## Si dangling-bond defect of the Si_2O≡Si type near the interface of Al2O3 on Si(001), 0.6 Å into the Si from interface 2, the lower (001) face of Si against Al2O3, total charge 0, reaction: Si• + HCl → Si-Cl + H
RPBE results
remark: one path at one site in one model; the released atom ends up bonded, not free; an end point may not be fully relaxed; more than one step, with one saddle converged; not checked against measurements
energy of the transition state relative to the neutral dangling bond alone and HCl in the gas: 1.63 eV